substitutional Cl on the O site in amorphous In-Zn-O (In:Zn = 1:1), average over sites by HSE06 + transition-state theory with r2SCAN prefactors (remark: a learned potential made the glass; not checked against measurements; a lower hop is often missed; one hop doesn't show how mobile it is) -> log10 k_hop for Cl relocating by its lowest-barrier hop, k in s⁻¹, q = +1, 100 °C -15.1, log10 k_hop for Cl relocating by its lowest-barrier hop, k in s⁻¹, q = +1, 250 °C -7.0, log10 k_hop for Cl relocating by its lowest-barrier hop, k in s⁻¹, q = +1, 400 °C -2.5
monoclinic GaInO4Zn [P2/m, no. 10], W–F defect pair (W_In–F_i), Ga and Zn ordered in rows, charge +1, spin 1/2, on the In site with 6 O at a mean 2.19 Å, about Cs symmetry, nucleus: In with 6 O at 2.12 to 2.32 Å, 3.32 Å from the atom with the most spin, mean of 2 alike by PBEsol on HSE06 geometries (remark: sensitive to the k-mesh; the sign means little, as η is near 1) -> indium-115 quadrupole coupling constant eQV_zz/h 178 MHz
the first transition state in the aqueous cleavage of the Si-Si bond of Si(OH)3-Si(SiH3)(GeH3)2 (a cluster model of SiGe) by water, 3 further explicit waters, in pure water, associative path; at this point: Si-O forms by B3LYP-D4/C-PCM -> Si–Si_LG distance (LG: leaving group) 2.342 Å, absolute value of the imaginary frequency 109 1/cm, silicon–oxygen separation along the forming bond 2.293 Å, angle between the forming bond and the leaving-group bond 83 degrees
monoclinic Ga2O3, Cl–Li defect pair (Cl_O–Li_Ga), charge -1, on the Ga site with 4 O at 1.84 to 1.87 Å and the O site with 3 Ga at 1.84 to 1.94 Å, atom: Li with 3 O at 1.81 to 1.85 Å and 1 Cl at 2.28 Å, part of the defect by PBEsol ΔSCF on r2SCAN geometries (remark: such values missed their lab check, which had only other elements) -> Li 1s core-level binding energy shift relative to substitutional Li on the Ga site in charge state -2 -0.11 eV
α-Al2O3(0001) bearing 15.3 bridging OH per nm² (hydroxylated), reaction O-ZnEt* + H2O → O-Zn(OH)* + C2H6 (co-reactant's ligand exchange; following O-H* + ZnEt2 → O-ZnEt* + C2H6; the grafted Zn is bonded to one O and two OH of the surface), cell area 1.37 nm² by r2SCAN+rVV10 (remark: the reference surface relaxed to a lower form) -> d_Zn–O (newly formed bond, final state) 1.79 Å
wurtzite AlN [P6_3mc, no. 186], Be–Zr defect pair (Be_Al–Zr_Al), charge +1, spin 1/2, about C1 symmetry, nucleus: N with 4 Al at 1.89 to 1.90 Å, 2.87 Å from the atom with the most spin by PBEsol on HSE06 geometries -> isotropic part of the nitrogen-14 hyperfine tensor 2.62 MHz, ¹⁴N dipolar HFCC A_dip (A∥ = A_iso + 2A_dip) 3.18 MHz, ¹⁴N nuclear quadrupole coupling constant 0.30 MHz, Voronoi spin population of the atom 0.060 electrons
amorphous oxide of Ga and Zn in the atomic ratio 2:1, Ga atom (bonded to 4 O; 3.94 Å from the defect) at interstitial H (charge +1; as a hydroxyl; nearest metals Ga at 2.3 Å, Ga at 2.4 Å, Ga at 2.6 Å, Ga at 3.3 Å and Ga at 3.3 Å) by LAK on r2SCAN geometries (remark: such values missed their lab check; a learned potential made the glass) -> ⁷¹Ga NMR quadrupolar coupling parameter C_Q -12.9 MHz
the reaction MoF6* → MoF5* + F* on Si-terminated Mo3Si(110) precovered with 5.2 I per nm², 1.35 nm² cell by harmonic transition-state theory on optB88-vdW//rev-vdW-DF2 (remark: the same calculation in rev-vdW-DF2 missed its lab check on clean surfaces' barriers; any barrier to entering the layer is left out; may be too fast, as any rise to the separated fragments isn't counted) -> log10 of the reactive uptake coefficient at 300 °C, excluding site blocking by the layer 0.0